First-principles data

| Formula | Functional | Dopant-induced volume change ΔV [Å^3] | Residual energy E_res after removing the dopant [eV] | Magnitude of the residual volume change after removing the dopant [Å^3] |
|---|---|---|---|---|
| boron impurity occupying silicon site 1 in plane 4, surrounded by 4 Si, at an amorphous Ti0.50Si0.50 contact on silicon (wide sample 1) | r2SCAN | -9.10 | -0.00032 | 0.16 |